Calculated properties

| Compound | Space group | Case | Theory | Remark | Result | lab value |
|---|---|---|---|---|---|---|
| TaSnPt2Se8 | P2/m | - | r2SCAN+rVV10 | - | mean density of states in a window of roughly ±0.4 eV centred on EF 0.436 states/eV per atom | - |
| Mo9PtRuCu | P4mm | - | LDA | - | mean density of states in a window of roughly ±0.4 eV centred on EF 0.860 states/eV per atom | - |
| ordered Ta0.5Nb0.5C | P3m1 | - | WC | - | mean density of states in a window of roughly ±0.4 eV centred on EF 0.331 states/eV per atom | - |
| Ga6PNAs3Sb | Cm | - | PBE | - | mean density of states in a window of roughly ±0.4 eV centred on EF 0.088 states/eV per atom | - |
| Al3P5N8 | Pmm2 | - | LDA | - | mean density of states in a window of roughly ±0.4 eV centred on EF 0.264 states/eV per atom | - |
| hP12-tungsten diboride | - | -0.5% biaxial strain in the (10-10) plane | PBE | - | mean density of states in a window of roughly ±0.4 eV centred on EF 0.277 states/eV per atom; strain energy per atom 1.132 meV atom⁻¹; mean in-plane normal stress in the tension-positive convention -3.790 GPa | - |
| La2Ag3Au3Al4 | Amm2 | - | PBEsol | - | mean density of states in a window of roughly ±0.4 eV centred on EF 0.438 states/eV per atom | - |
| W2GeSi3 | I41md | +1% uniaxial strain along [001] | LDA | - | mean density of states in a window of roughly ±0.4 eV centred on EF 0.169 states/eV per atom; strain energy per atom 1.970 meV atom⁻¹; axial stress under uniaxial loading (tensile positive) 4.610 GPa | - |
| LuBa2Cu3O6 | P4/mmm | -1.6% biaxial strain in the (001) plane | PBEsol | doubtful: the average over energy may be far from the value at the Fermi level itself, and can even change the other way | mean density of states in a window of roughly ±0.4 eV centred on EF 0.336 states/eV per atom | - |
| Sn4S3Se4Te | P3m1 | - | r2SCAN+D3(BJ) | - | mean density of states in a window of roughly ±0.4 eV centred on EF 0.331 states/eV per atom | - |
| Fe6CoPt5 | P4/mmm | on the lattice of Fe6CoNi5 | PBEsol | doubtful | mean density of states in a window of roughly ±0.4 eV centred on EF 1.061 states/eV per atom | - |
| RuCoSi4 | R-3m | at 16 GPa | LAK | - | mean density of states in a window of roughly ±0.4 eV centred on EF 0.336 states/eV per atom | - |
| Co9S8 | Fm-3m | +0.75% biaxial strain in the (110) plane | r2SCAN | - | mean density of states in a window of roughly ±0.4 eV centred on EF 0.422 states/eV per atom; strain energy per atom 1.090 meV atom⁻¹; mean in-plane normal stress in the tension-positive convention 1.886 GPa | - |
| ZrVSe4 | Pc | - | LDA | - | mean density of states in a window of roughly ±0.4 eV centred on EF 0.396 states/eV per atom; spin polarization near the Fermi level 71.82 %; largest on-site spin moment 1.338 μ_B | - |
| PtFe | R-3m | - | r2SCAN | not the ground state | mean density of states in a window of roughly ±0.4 eV centred on EF 0.785 states/eV per atom; largest on-site spin moment 3.008 μ_B | PtFe (chemically ordered): ordered moment 2.8 μB (for Fe, neutron diffraction) |
| WTi2VO8 | C222 | +3.6% uniaxial strain along [010], other dimensions held | PBE | - | mean density of states in a window of roughly ±0.4 eV centred on EF 0.514 states/eV per atom; spin polarization near the Fermi level 58.54 %; largest on-site spin moment 1.808 μ_B | - |
| PbSi5C3Ge3 | P3m1 | - | WC | - | mean density of states in a window of roughly ±0.4 eV centred on EF 0.151 states/eV per atom | - |
| Y3Ni13B2 | P6/mmm | +1.5% biaxial strain in the (0001) plane | PBE | - | mean density of states in a window of roughly ±0.4 eV centred on EF 0.799 states/eV per atom; spin polarization near the Fermi level -14.51 %; largest on-site spin moment 0.252 μ_B | - |
| W2Sn2S3Se5 | P3m1 | - | PBE+D3(BJ) | - | mean density of states in a window of roughly ±0.4 eV centred on EF 0.284 states/eV per atom | - |
| AlB2As3 | P-6m2 | - | r2SCAN+D3(BJ) | - | mean density of states in a window of roughly ±0.4 eV centred on EF 0.248 states/eV per atom | - |
| NiAs-type manganese antimonide | - | spins ferromagnetic | RPBE | - | mean density of states in a window of roughly ±0.4 eV centred on EF 0.580 states/eV per atom; spin polarization near the Fermi level -8.07 %; largest on-site spin moment 3.397 μ_B | MnSb (NiAs type, P63/mmc): ordered moment 3.3 μB (powder, for Mn, 293 K, magnetic form factor extrapolated to zero scattering vector, neutron diffraction) |
| Fe3GaB | Pm-3m | spins ferromagnetic | SCAN | - | mean density of states in a window of roughly ±0.4 eV centred on EF 0.794 states/eV per atom; spin polarization near the Fermi level -51.24 %; largest on-site spin moment 2.177 μ_B | - |
| ZrTiGe2Si2 | P2 | - | r2SCAN | - | mean density of states in a window of roughly ±0.4 eV centred on EF 0.343 states/eV per atom | - |
| Ti2TaVS8 | Cmm2 | +1% biaxial strain in the (100) plane | PBEsol | - | mean density of states in a window of roughly ±0.4 eV centred on EF 0.474 states/eV per atom; spin polarization near the Fermi level 32.99 %; largest on-site spin moment 0.965 μ_B; strain energy per atom 2.341 meV atom⁻¹; mean in-plane normal stress in the tension-positive convention 2.120 GPa | - |